Q: What does r²SCAN give for the iridium diboride(20-1) surface [C2/m]?
A: The surface energy is 0.98 J/m2.

Task: estimate the r²SCAN+rVV10 result for the (151) surface of Fe5B6 [Cmmm].
Answer: surface energy 2.41 J/m2